At the detailed balance with unit sticking on r²SCAN+rVV10//rev-vdW-DF2 level, Ru(acac)2(CO)2 adsorbed on Al-terminated RuAl(100) (acac: acetylacetonate) (remark: the same calculation in rev-vdW-DF2 missed its lab check on binding energies) shows a log10 of the thermal desorption rate constant k_des in s⁻¹ at 200 °C of -27.0, a log10 of the thermal desorption rate constant k_des in s⁻¹ at 300 °C of -18.7 and a log10 of the thermal desorption rate constant k_des in s⁻¹ at 400 °C of -12.9.

According to detailed balance with unit sticking on rev-vdW-DF2, C2H6 on Al-terminated NiAl(100) (remark: this method missed its lab check on binding energies) has a log10 of the thermal desorption rate constant k_des in s⁻¹ at 200 °C of 11.9, a log10 of the thermal desorption rate constant k_des in s⁻¹ at 300 °C of 12.0 and a log10 of the thermal desorption rate constant k_des in s⁻¹ at 400 °C of 12.1.

According to detailed balance with unit sticking on r²SCAN+rVV10//rev-vdW-DF2, the cyclo[CH(CH3)CH2CH2CH2CH2] surface species on rhodium (100) (remark: the same calculation in rev-vdW-DF2 missed its lab check on binding energies) has a log10 of the thermal desorption rate constant k_des in s⁻¹ at 200 °C of 6.1, a log10 of the thermal desorption rate constant k_des in s⁻¹ at 300 °C of 7.9 and a log10 of the thermal desorption rate constant k_des in s⁻¹ at 400 °C of 9.1.

At the detailed balance with unit sticking on r²SCAN+rVV10//rev-vdW-DF2 level, Al(hfac)(CH3)2 adsorbed on Al/Cu-terminated η2-CuAl(001) (axes b < c < a) (hfac: hexafluoroacetylacetonate) (remark: the same calculation in rev-vdW-DF2 missed its lab check on binding energies) shows a log10 of the thermal desorption rate constant k_des in s⁻¹ at 200 °C of -11.9, a log10 of the thermal desorption rate constant k_des in s⁻¹ at 300 °C of -6.3 and a log10 of the thermal desorption rate constant k_des in s⁻¹ at 400 °C of -2.4.

At the detailed balance with unit sticking on rev-vdW-DF2 level, SiF3CH3 on Si-terminated HfSi(210) (b < c < a setting) (remark: this method missed its lab check on binding energies) shows a log10 of the thermal desorption rate constant k_des in s⁻¹ at 200 °C of 10.6, a log10 of the thermal desorption rate constant k_des in s⁻¹ at 300 °C of 11.4 and a log10 of the thermal desorption rate constant k_des in s⁻¹ at 400 °C of 12.0.